Simulation summary

Within HSE06 hybrid DFT, a vacancy–O defect pair (v_Al–O_N) in wurtzite AlN (charge +1, spin 3/2, about Cs symmetry, nucleus: N with 4 Al at 1.89 Å, 2.87 Å from the atom with the most spin, mean of 2 alike) (remark: a state with opposed spins is lower; the ground state is unsure) is found to have an isotropic hyperfine parameter A_iso of ¹⁴N of 1.33 MHz, a ¹⁴N anisotropic hyperfine constant b (A∥ = a + 2b) of 0.86 MHz, an e²Qq/h (¹⁴N) of 0.16 MHz, a η of 0.50, a net spin within the atom's Voronoi cell of 0.044 electrons and a N_s↑ − N_s↓ in the atom's PAW sphere of 0.002 electrons.
A Fe interstitial (Fe_i) in beta-Si3N4 in P63/m (charge +1, spin 3/2, about S6 symmetry, nucleus: N with 3 Si at 1.75 to 1.76 Å, 2.44 Å from the atom with the most spin, mean of 6 alike) was studied in r²SCAN on HSE06 geometries (remark: in a test radical the isotropic part was over 25% off the all-electron value), where its isotropic hyperfine parameter A_iso of ¹⁴N equals 2.75 MHz and its ¹⁴N anisotropic hyperfine constant b (A∥ = a + 2b) equals 0.68 MHz.
A missing B atom (v_B) in zinc-blende BN (charge -2, spin 1/2, about C3v symmetry, nucleus: N with 3 B at 1.52 Å, with the most spin) was studied in r²SCAN on HSE06 geometries (remark: in a test radical the isotropic part was over 25% off the all-electron value), where its isotropic hyperfine parameter A_iso of ¹⁴N equals 71.1 MHz and its ¹⁴N anisotropic hyperfine constant b (A∥ = a + 2b) equals 33.9 MHz.
Within HSE06 hybrid DFT, a H–vacancy defect pair (H_i–v_Si) in sinoite (Si2N2O) (charge -2, spin 1/2, about C1 symmetry, nucleus: N with 3 Si at 1.72 to 1.75 Å, 2.65 Å from the atom with the most spin) is found to have an isotropic hyperfine parameter A_iso of ¹⁴N of 8.96 MHz, a ¹⁴N anisotropic hyperfine constant b (A∥ = a + 2b) of 4.52 MHz, an e²Qq/h (¹⁴N) of -1.90 MHz, a η of 0.09, a net spin within the atom's Voronoi cell of 0.078 electrons and a N_s↑ − N_s↓ in the atom's PAW sphere of 0.004 electrons.
Within DD-PBE0 on HSE06 geometries, a vacancy of Ga next to a vacancy of N in wurtzite GaN in P63mc (charge +2, spin 1, about Cs symmetry, nucleus: N with 3 Ga at 1.87 to 1.89 Å, 3.39 Å from the atom with the most spin) is found to have an isotropic hyperfine parameter A_iso of ¹⁴N of 11.9 MHz, a ¹⁴N anisotropic hyperfine constant b (A∥ = a + 2b) of 4.34 MHz, an e²Qq/h (¹⁴N) of -0.50 MHz and a net spin within the atom's Voronoi cell of 0.181 electrons.
Within DD-PBE0 on HSE06 geometries, interstitial N in InGaZnO4 in P2/m (Ga and Zn ordered in rows, charge +2, spin 1/2, about Cs symmetry, nucleus: N with 2 O at 1.33 to 1.36 Å and 1 In at 2.20 Å, part of the defect and with the most spin) is found to have an isotropic hyperfine parameter A_iso of ¹⁴N of 45.4 MHz, a ¹⁴N anisotropic hyperfine constant b (A∥ = a + 2b) of 42.2 MHz, an e²Qq/h (¹⁴N) of 5.19 MHz and a net spin within the atom's Voronoi cell of 0.675 electrons.
A N–As defect pair (N_i–As_Si) in diamond cubic Si in Fd-3m (charge +1, spin 1/2, about C1 symmetry, nucleus: N with 3 Si at 1.74 to 1.79 Å, part of the defect, 1.74 Å from the atom with the most spin) was studied in HSE06 hybrid DFT (remark: this charge is never the stable one), where its isotropic hyperfine parameter A_iso of ¹⁴N equals 7.44 MHz, its ¹⁴N anisotropic hyperfine constant b (A∥ = a + 2b) equals 1.13 MHz, its e²Qq/h (¹⁴N) equals -2.43 MHz, its η equals 0.75, its net spin within the atom's Voronoi cell equals 0.024 electrons and its N_s↑ − N_s↓ in the atom's PAW sphere equals 0.002 electrons.
Within DD-PBE0 on HSE06 geometries, N at the O position (N_O) in cubic In2O3 (charge 0, spin 1/2, about C1 symmetry, nucleus: N with 4 In at 2.13 to 2.48 Å, part of the defect and with the most spin) is found to have an isotropic hyperfine parameter A_iso of ¹⁴N of 22.6 MHz, a ¹⁴N anisotropic hyperfine constant b (A∥ = a + 2b) of 36.4 MHz, an e²Qq/h (¹⁴N) of 5.34 MHz and a net spin within the atom's Voronoi cell of 0.832 electrons.
N at the O position (N_O) in cubic Y2O3 in Ia-3 (charge 0, spin 1/2, about C1 symmetry, nucleus: N with 4 Y at 2.29 to 2.42 Å, part of the defect and with the most spin) was studied in PBEsol on HSE06 geometries, where its isotropic hyperfine parameter A_iso of ¹⁴N equals 12.0 MHz, its ¹⁴N anisotropic hyperfine constant b (A∥ = a + 2b) equals 32.1 MHz, its e²Qq/h (¹⁴N) equals 5.88 MHz and its net spin within the atom's Voronoi cell equals 0.776 electrons.
Interstitial N in HfZrO4 in Pc (polar orthorhombic phase, Hf and Zr in alternate (001) planes, charge 0, spin 1/2, about C1 symmetry, nucleus: N with 1 O at 1.34 Å, 1 Hf at 2.11 Å and 2 Zr at 2.12 to 2.89 Å, part of the defect and with the most spin) was studied in r²SCAN on HSE06 geometries (remark: in a test radical the isotropic part was over 25% off the all-electron value), where its isotropic hyperfine parameter A_iso of ¹⁴N equals 46.3 MHz and its ¹⁴N anisotropic hyperfine constant b (A∥ = a + 2b) equals 37.6 MHz.
Within r²SCAN on HSE06 geometries, a N interstitial (N_i) in monoclinic ZrO2 (charge -2, spin 1/2, about C1 symmetry, nucleus: N with 3 Zr at 2.12 to 2.18 Å and 2 O at 2.20 to 2.42 Å, part of the defect and with the most spin) (remark: this charge is never the stable one; in a test radical the isotropic part was over 25% off the all-electron value) is found to have an isotropic hyperfine parameter A_iso of ¹⁴N of 42.2 MHz and a ¹⁴N anisotropic hyperfine constant b (A∥ = a + 2b) of 34.6 MHz.
Within DD-PBE0 on HSE06 geometries, a H–N defect pair (H_i–N_O) in alpha-quartz SiO2 in P3221 (charge +1, spin 1/2, about C1 symmetry, nucleus: N with 1 H at 1.03 Å and 2 Si at 1.80 to 1.81 Å, part of the defect and with the most spin) is found to have an isotropic hyperfine parameter A_iso of ¹⁴N of 39.0 MHz, a ¹⁴N anisotropic hyperfine constant b (A∥ = a + 2b) of 43.8 MHz, an e²Qq/h (¹⁴N) of 4.32 MHz and a net spin within the atom's Voronoi cell of 0.864 electrons.